Simulation summary

DFT-LDA gives Ni$_{4}$SSe$_{6}$Te (Cm, monoclinic) (remark: doubtful: it includes the strain energy of another functional's geometry) a mixing energy relative to Ni$_{2}$TeSe$_{3}$ and Ni$_{2}$SSe$_{3}$ in the C2/m structure of 11.33 meV/atom.